| Formula | Space group | Case | Functional | Computed lowest direct band-gap energy E_dir [eV] |
|---|---|---|---|---|
| NaInTe2 | I4/mcm | at 1 GPa | PBE | 0.795 |
| zinc-blende SnC | - | - | HSE06@PBE | 1.329 |